DFT results

* amorphous Al2O3 with 7.2 OH per nm², surface Al atom (bonded to 5 O, and to F of the adsorbate; 1.9 Å below the adsorbate-free surface's top heavy atom) beside intact adsorbed TiF4, coverage 0.90 per nm²: r²SCAN ΔSCF on r²SCAN+rVV10 geometries (remark: its lab check passed, but had no case like this; one small patch, and a learned potential made the glass; the surface is metastable, as it has a lower form; partly dissociated, with a bond stretched by over 18%; its calibration, in a metal, may not carry over; a bond of the surface opens) Al 2p3/2 core-level binding energy (CLBE, from the surface's pre-adsorption vacuum level, aligned to one measured peak) 79.73 eV
* AlN(0001) with 0.75 F per top-layer Al atom, surface Al atom (bonded to F and 3 N; 1.8 Å below the surface's top heavy atom; one of 6 alike): HSE06 ΔSCF on r²SCAN+rVV10 geometries (remark: its lab check passed, but had no case like this; the slab has an unscreened polarization field; its calibration, in a metal, may not carry over) Al 2p3/2 ionization potential (IP, relative to vacuum, aligned to one experimental line) 80.72 eV
* a-Si3N4 with 4.3 NH2/nm² and 4.3 NH/nm², Al atom (bonded to 3 C, and to N of the surface) of intact adsorbed AlEt3, coverage 0.86 per nm²: HSE06 ΔSCF on r²SCAN+rVV10 geometries (remark: its lab check passed, but had no case like this; one small patch, and a learned potential made the glass; the surface is metastable, as it has a lower form; its calibration, in a metal, may not carry over) Al 2p3/2 core-level binding energy (CLBE, from the surface's pre-adsorption vacuum level, aligned to one measured peak) 75.65 eV
* bare NiAl(110), surface Al atom (bonded to 6 Ni and 3 Al, and to N of the adsorbate; 0.2 Å above the adsorbate-free surface's top heavy atom) beside intact adsorbed SiH3(NEt2), coverage 1.08 per nm²: r²SCAN ΔSCF on r²SCAN+rVV10 geometries (remark: its lab check passed, but had no case like this; its calibration, in a metal, may not carry over) BE(Al 2p3/2) relative to the Fermi edge with single-line experimental calibration 72.87 eV
* Cl-terminated Si(111) (one Cl per top-layer Si atom), Al atom (in C2H6Al; bonded to 2 C, and to Cl of the surface) of reacted AlMe3 (split into C2H6AlCl (with Cl from the slab, with no bond to the surface) and CH3 (on Si)), coverage 0.87 per nm²: PBEsol ΔSCF on r²SCAN+rVV10 geometries (remark: its lab check passed, but had no case like this; its calibration, in a metal, may not carry over; other products may be lower) Al 2p3/2 core-level binding energy (CLBE, from the surface's pre-adsorption vacuum level, aligned to one measured peak) 79.12 eV
* bare (111)-oriented aluminum surface, surface Al atom (bonded to 9 Al, and to Cl of the adsorbate; 0.2 Å above the adsorbate-free surface's top heavy atom; one of 2 alike) beside intact adsorbed AlCl3, coverage 0.91 per nm²: RPBE ΔSCF on r²SCAN+rVV10 geometries (remark: its lab check passed, but had no case like this) BE(Al 2p3/2) relative to the Fermi edge with single-line experimental calibration 73.06 eV, Al 2p3/2 CLS relative to the substrate component 0.42 eV
* gaseous tris(acetylacetonato)aluminium (Al(acac)3), Al atom (bonded to 6 O), isolated molecule: r²SCAN ΔSCF on r²SCAN+rVV10 geometries (remark: its lab check passed, but lacked some of these elements; its calibration, in a metal, may not carry over) Al 2p3/2 ionization potential (IP, relative to vacuum, aligned to one experimental line) 79.16 eV
* adsorbate-free (111) surface of CoSi2 with Si/Co/Si as its top three atomic layers, Al atom (in CH3AlCl; bonded to C and Cl, and to Co and 2 Si of the surface) of reacted AlMe2Cl (split into CH3AlCl (on Co and Si) and CH3 (on Si)), coverage 0.91 per nm²: RPBE ΔSCF on r²SCAN+rVV10 geometries (remark: its lab check passed, but had no case like this; its calibration, in a metal, may not carry over; other products may be lower) BE(Al 2p3/2) relative to the Fermi edge with single-line experimental calibration 73.18 eV
* bare RuAl (110) substrate, surface Al atom (bonded to 6 Ru and 4 Al, and to Hf of the adsorbate; 0.1 Å above the adsorbate-free surface's top heavy atom) beside intact adsorbed HfCp(NMe2)3, coverage 1.00 per nm²: PBEsol ΔSCF on r²SCAN+rVV10 geometries (remark: its lab check passed, but had no case like this; partly dissociated, with a bond stretched by over 18%; its calibration, in a metal, may not carry over; at best metastable, as a reacted form is lower) BE(Al 2p3/2) relative to the Fermi edge with single-line experimental calibration 72.13 eV
* clean a-InGaZnO4 slab, Al atom (bonded to 2 C and Cl, and to O of the surface) of intact adsorbed AlMe2Cl, coverage 0.86 per nm²: HSE06 ΔSCF on r²SCAN+rVV10 geometries (remark: its lab check passed, but had no case like this; one small patch, and a learned potential made the glass; its calibration, in a metal, may not carry over; at best metastable, as a reacted form is lower) Al 2p3/2 core-level binding energy (CLBE, from the surface's pre-adsorption vacuum level, aligned to one measured peak) 79.15 eV
* gaseous aluminium triiodide (AlI3), Al atom (bonded to 3 I), isolated molecule: PBEsol ΔSCF on r²SCAN+rVV10 geometries (remark: its lab check passed, but lacked some of these elements; its calibration, in a metal, may not carry over) Al 2p3/2 ionization potential (IP, relative to vacuum, aligned to one experimental line) 81.50 eV
* bare (110)-oriented molybdenum surface, Al atom (in C2H6Al; bonded to 2 C, and to 3 Mo of the surface) of reacted AlMe2Cl (split into C2H6Al (on Mo) and Cl (on Mo)), coverage 0.89 per nm²: r²SCAN ΔSCF on r²SCAN+rVV10 geometries (remark: its lab check passed, but had no case like this; its calibration, in a metal, may not carry over; other products may be lower) BE(Al 2p3/2) relative to the Fermi edge with single-line experimental calibration 72.17 eV